Simulation summary

Task: estimate the r2SCAN+rVV10 with HSE06 band edges result for Pnma Cr3C(001) on I41/amd CaCrO4(110) (remark: this method failed a lab check: a barrier's change between two metals on one substrate).
Answer: electron injection barrier 0.33 eV and hole injection barrier 3.23 eV

Q: What does r2SCAN+rVV10 with HSE06 band edges give for the cubic TiIr₃ (110)/cubic LaAlO₃ (110) interface (remark: this method failed a lab check: a barrier's change between two metals on one substrate)?
A: The electron injection barrier is 1.44 eV and the hole injection barrier is 3.43 eV.

Task: estimate the r2SCAN with HSE06 band edges result for ZrVSi on α-Ga2O3(0001) (remark: this method failed its lab check).
Answer: electron injection barrier -0.08 eV and hole injection barrier 4.70 eV

Task: estimate the r2SCAN with HSE06 band edges result for a Bi contact on H-terminated diamond (001) (remark: this method failed its lab check).
Answer: electron injection barrier 4.89 eV and hole injection barrier 0.40 eV